Calculated properties

Within r2SCAN+rVV10, an anatase-phase TiO<sub>2</sub>/HfO<sub>2</sub> superlattice with (100) interfaces (2 and 1 cation planes in turn, stress-free, space group Imma) (remark: not checked against measurements; functionals give different space groups) is found to have a mean bond length of Ti of 1.969 Å, a shortest bond of Ti of 1.906 Å, an effective coordination number of Ti of 5.9, a largest displacement of Ti from its ideal site of 0.06 Å, a mean bond length of Hf of 2.036 Å and a shortest bond of Hf of 1.998 Å. Within ωB97M-V//ωB97X-D3(BJ), an intermediate of the gas-phase oxidative addition RhCp + PH3 → RhH(PH2)Cp (S = 1, with both the original and the newly formed bonds) (remark: not checked against measurements) is found to have an enthalpy at 298 K relative to the separated reactants of -99.0 kJ/mol. NbN(100) + 2.6 H/nm² (adsorbed on the bare surface) (0.78 nm² surface cell) was studied in r2SCAN+rVV10 (remark: from a provisional projection), where its mean H-Nb ICOHP (added H bonded to 1 Nb) equals -3.75 eV and its mean H-Nb bond order ICOBI (added H bonded to 1 Nb) equals 0.73. Within DFT (r2SCAN), S bound to the N vacancy in orthorhombic MoN (space group Pnma, #62) (S coordinated by 6 Mo and 6 N, vacancy formation energy included, S referenced to S<sub>2</sub> gas and removed N to elemental N) (remark: not checked against measurements; the defect's cell may have distorted, which slightly raises its energy) is found to have a solution energy (without zero-point energy) of 1.23 eV and a solution energy (with zero-point energy) of 1.29 eV. the reaction CoH(PF3)4* → Co(PF3)4* + H* on Co/Si-terminated CoSi(100) precovered with 5.1 P per nm² (1.56 nm² cell) was studied in RPBE//rev-vdW-DF2, where its energy of the transition state relative to the gas-phase reactant equals 1.90 eV. Within PBE0-D3(BJ)/SMD//B3LYP-D4, the aqueous-phase oxidation of Ge(OH)F<sub>2</sub>-SiH<sub>3</sub> (a cluster representing SiGe) at the Ge-Si bond by the HO<sub>2</sub>⁻ ion (3 further explicit waters, etchant at 1 mol/L, a second alternative to the lowest path found, multistep oxidation) (remark: this method missed its lab check; ωB97M-V's barriers for Ge and SiGe are far above those from measured etch rates) is found to have a Gibbs energy barrier at 25 °C (largest rise from the reactants or any minimum reached first) of 119.7 kJ/mol. Within r2SCAN+rVV10, monoclinic (P21/c) Hf0.75Zr0.25O2 with Ti on 6.25% of the cation sites (stress-free, one quasi-random Hf23Zr7Ti2O64 cell) is found to have a mean Bader charge of Ti of 2.35 e, a mean Bader charge of Hf of 2.72 e, a mean Bader charge of Zr of 2.68 e and a mean Bader charge of O of -1.35 e. An N atom (bonded to 1 Si at 1.88 Å and 3 Ga at 1.89 to 1.97 Å; bonded to the added Si; 1.6 Å into the GaN from the interface at the Ga face (0001) of GaN) at a Ga dangling bond (backed by three N) with Si in place of the Ga (charge 0; 0.6 Å into the GaN from the interface at the Ga face (0001) of GaN) in a stack of GaN capped with SiO<sub>2</sub> on its polar surfaces was studied in r2SCAN ΔSCF on HSE06 geometries (remark: atoms' shifts narrowly missed their lab check; one small model of the interface), where its core-level N 1s binding-energy shift (relative to the same atom without the defect) equals 0.14 eV. Within r2SCAN+rVV10, the reaction Ge-O + NH3 → Ge-NH2 + H-O of one molecule with one Ge-O bond in GeO<sub>2</sub> in non-crystalline form (at one 1.76 Å bond picked as typical, with the attacked Ge bonded to O at 1.74, O at 1.75, O at 1.76 and O at 1.77 Å, and the leaving O to 2 Ge at an angle of 126° to the bond, in the product) (remark: a learned potential made the glass; other bonds change too; the attacked bond doesn't fully break) is found to have a distance from the attacked Ge to the leaving O of 1.91 Å, a distance from the attacked Ge to the molecule's N of 2.05 Å, a distance from the molecule's N to the transferred H of 3.34 Å and a distance from the leaving O to the transferred H of 0.99 Å. A neutral S atom on N's site in clean GaN(0001) 2x2, Ga adatom model (1.05 nm² surface cell) was studied in RPBE//r2SCAN+rVV10 (remark: r2SCAN+rVV10 missed its lab check; may include the trapping of the dopant's carrier; the polar slab has an unscreened field), where its segregation energy from the sixth atomic layer to the second atomic layer (negative if favourable) equals -1.23 eV and its segregation energy from the sixth atomic layer to the fourth atomic layer (negative if favourable) equals -0.39 eV. wurtzite GaN with Zn on 12.5% of the cation sites and Ge on 12.5% of the cation sites (stress-free, one quasi-random Ga36Zn6Ge6N48 cell) was studied in r2SCAN+rVV10, where its mean Born effective charge of Ga (perpendicular to c) equals 2.66 e, its mean Born effective charge of Ga (along c) equals 2.79 e, its mean Born effective charge of Ge (perpendicular to c) equals 3.11 e, its mean Born effective charge of Ge (along c) equals 3.24 e, its mean Born effective charge of Zn (perpendicular to c) equals 1.90 e and its mean Born effective charge of Zn (along c) equals 2.04 e. Y on Al's site next to Y on Al's site in alpha-Al2O3 (space group R-3c) (charge +2, spin 1, about C1 symmetry, nucleus: Al with 6 O at 1.83 to 1.98 Å, 1.87 Å from the atom with the most spin) was studied in hybrid DFT (HSE06) (remark: the isotropic part lacks core polarization), where its principal ²⁷Al hyperfine value (smallest in size) equals -8.70 MHz, its principal ²⁷Al hyperfine value (middle in size) equals -9.88 MHz and its principal ²⁷Al hyperfine value (largest in size) equals -10.1 MHz.